## zinc-blende boron nitride, Mg–vacancy defect pair (MgB–VN), charge -1, spin 1/2, about Cs symmetry, nucleus: B with 4 N at 1.54 to 1.57 Å, 2.45 Å from the atom with the most spin, mean of 2 alike
r²SCAN on HSE06 geometries results
¹¹B nuclear quadrupole coupling eQV_zz/h: -0.21 MHz
net spin within the atom's Voronoi cell: 0.020 electrons